{"compound": "Ni5GeAs2", "space_group": "Immm", "system": "(001) surface, film 5.6 angstroms in thickness", "method": "HSE06", "work function φ [eV]": 5.5}
{"compound": "Ca4Pd2Au", "space_group": "R-3m", "system": "(0001) surface, 8.1 Å film", "method": "r2SCAN", "work function φ [eV]": 2.6}
{"compound": "manganese", "space_group": "P63/mmc", "system": "(0001) surface, film 4.0 angstroms in thickness", "experimental value": "Mn (I-43m): work function = 4.08 eV (photoelectric)", "method": "r2SCAN", "work function φ [eV]": 4.9}
{"compound": "MgY2", "space_group": "Cmcm", "system": "(001) surface, 8.1 Å film", "method": "SG4", "work function φ [eV]": 3.4}
{"compound": "AuMg2BaSi", "space_group": "I4mm", "system": "(100) surface, film 6.8 angstroms in thickness", "method": "r2SCAN", "work function φ [eV]": 3.5}
{"compound": "TaTe5", "space_group": "Cmcm", "system": "2D slab, layer count 2", "method": "optB88-vdW", "remark": "doubtful", "work function φ [eV]": 4.3}
{"compound": "Ti3MoGa2", "space_group": "P4/mmm", "system": "(110) surface, 11.3 Å film", "method": "WC", "work function φ [eV]": 4.5}
{"compound": "Y3AsS2", "space_group": "Immm", "system": "(100) surface, film 5.9 angstroms in thickness", "method": "rev-vdW-DF2", "work function φ [eV]": 3.2}
{"compound": "AlCu2PtSc4", "space_group": "R-3m", "system": "(11-20) surface, film 9.2 angstroms in thickness", "method": "HSE06", "work function φ [eV]": 3.6}
{"compound": "Al2GaNiPd2Hf3", "system": "(010)-oriented film, ~12 Å thick ({10-10} of the parent hexagonal lattice)", "method": "r2SCAN", "work function φ [eV]": 4.1}
{"compound": "MoWNbTa", "space_group": "F-43m", "system": "(110) surface, film 9.1 angstroms in thickness", "method": "r2SCAN", "work function φ [eV]": 4.7}
{"compound": "Pt3V", "space_group": "P63/mmc", "system": "(0001) surface, film 4.5 angstroms in thickness", "method": "PBEsol", "work function φ [eV]": 5.5}
{"compound": "MoWS2Se2", "system": "Cl replacing S (next to 2 Mo and 1 W) in a sheet, 1/12 substitution", "method": "PBEsol", "remark": "doubtful", "work function φ [eV]": 3.6}
{"compound": "Co5Ta4", "system": "(100)-oriented film, around 12 Å thick, {110} surface in the parent cubic setting, substitutional Rh on the outermost Co sites", "method": "PBEsol", "work function φ [eV]": 4.3}
{"compound": "Nb5Al3", "space_group": "I4/mcm", "system": "(101) surface, 9.1 Å film", "method": "vdW-DF3-opt2", "work function φ [eV]": 4.3}
{"compound": "Zn2Au3Ti", "space_group": "P4/mmm", "system": "(110) surface, film 10.8 angstroms in thickness", "method": "PBEsol", "work function φ [eV]": 4.6}